Computed values

r2SCAN+rVV10 run on clean (111) facet of Pt, tetrakis(dimethylamido)hafnium adsorbed on a full inhibitor layer of (dimethylamino)trimethylsilane (bound by SiMe3(NMe2) → SiC5H14N* + ½ H2; 1.8 per nm²), less one molecule per cell,, supercell area of 1.67 nm² finished: shortest nitrogen–platinum distance, from the molecule to the surface = 2.10 Å, shortest hafnium–platinum distance, from the molecule to the surface = 2.73 Å, vertical distance of the precursor's Hf above the undisturbed layer's highest heavy atom = -2.4 Å, total Bader charge of the adsorbed molecule = 0.53 e